When a Ga atom (bonded to 4 O at 1.81 to 1.85 Å) in a-InGaZnO4 model prepared by cooling at 3 K/ps (defect-free, melt-quenched sample 8) is calculated with r2SCAN with semicore states (remark: such values missed their lab check; a learned potential made the glass; the sign means little, as η is near 1), the quadrupole interaction constant C_Q of the ⁷¹Ga nucleus is 9.4 MHz.